Computed values

orthorhombic HfZr₃N₄ (Cmmm), applied [100]–[001] shear of +3.38% / optB88-vdW / electronic DOS in a window of about ±0.2 eV centered on the Fermi energy 0.334 states/eV per atom
hexagonal VC (P6₃/mmc) / LAK / electronic DOS in a window of about ±0.2 eV centered on the Fermi energy 0.664 states/eV per atom / average band velocity magnitude at EF 3.786 10⁵ m/s
FePdCo2 (I4/mmm) / r2SCAN / electronic DOS in a window of about ±0.2 eV centered on the Fermi energy 0.688 states/eV per atom / average band velocity magnitude at EF 4.293 10⁵ m/s / electron spin polarization in an energy window around EF -62.84 % / largest single-site spin moment (m_max) 2.972 μB
1T-PtSe2 (P-3m1), -1.5% biaxial strain in the (0001) plane / r2SCAN / electronic DOS in a window of about ±0.2 eV centered on the Fermi energy 0.191 states/eV per atom
trigonal InGa₂SbAs₂ (P3m1) / PBEsol (remark: doubtful) / electronic DOS in a window of about ±0.2 eV centered on the Fermi energy 0.026 states/eV per atom
tetragonal TiRu₂Ag (P4/mmm) / optB86b-vdW / electronic DOS in a window of about ±0.2 eV centered on the Fermi energy 1.161 states/eV per atom / average band velocity magnitude at EF 3.112 10⁵ m/s
tetragonal CdVO₃ (P4mm), cell parameters taken from PbVO₃ / PBE / electronic DOS in a window of about ±0.2 eV centered on the Fermi energy 0.327 states/eV per atom / electron spin polarization in an energy window around EF 80.11 % / largest single-site spin moment (m_max) 0.766 μB
SiSb (P6/mmm) / WC / electronic DOS in a window of about ±0.2 eV centered on the Fermi energy 0.506 states/eV per atom / average band velocity magnitude at EF 12.99 10⁵ m/s
tetragonal HfTa (P4/mmm), cell parameters taken from NbTa / PW91 / electronic DOS in a window of about ±0.2 eV centered on the Fermi energy 1.357 states/eV per atom
trigonal Re₂S₃Se (P3m1), cell parameters taken from W₂S₃Se / PBE+D3(BJ) / electronic DOS in a window of about ±0.2 eV centered on the Fermi energy 0.793 states/eV per atom / electron spin polarization in an energy window around EF 13.14 % / largest single-site spin moment (m_max) 0.273 μB
WSeTe, isolated sheet, uniaxial ε = +6% along the shortest lattice translation / vdW-DF2 (remark: doubtful) / electronic DOS in a window of about ±0.2 eV centered on the Fermi energy 0.176 states/eV per atom
orthorhombic Mn₃Ru₃Ge₂ (Amm2) / PBE / electronic DOS in a window of about ±0.2 eV centered on the Fermi energy 0.916 states/eV per atom / electron spin polarization in an energy window around EF -12.65 % / largest single-site spin moment (m_max) 2.624 μB
Ta5C3Si2 (C2/m), at 3 GPa / LDA / electronic DOS in a window of about ±0.2 eV centered on the Fermi energy 0.385 states/eV per atom
tetragonal Hf₂AgCd (P4mm), (001) plane strained biaxially by +3% / PBEsol (remark: doubtful) / electronic DOS in a window of about ±0.2 eV centered on the Fermi energy 0.299 states/eV per atom
orthorhombic TaOS (Pmn2₁), cell parameters taken from TaOSe / PBEsol / electronic DOS in a window of about ±0.2 eV centered on the Fermi energy 0.469 states/eV per atom
cubic Cs₃Sr (Pm3̄m), cell parameters taken from Rb₃Sr / SCAN / electronic DOS in a window of about ±0.2 eV centered on the Fermi energy 1.280 states/eV per atom / average band velocity magnitude at EF 3.045 10⁵ m/s